According to hybrid DFT (HSE06), trigonal Ti3Sr2BaO9 in P-3m1 has a calculated Eg^dir of 3.481 eV.